Simulation summary

| formula | symmetry | functional | elastic Debye temperature [K] |
|---|---|---|---|
| intermetallic VNiGa2 | P4/mmm | PBEsol | 400.1 |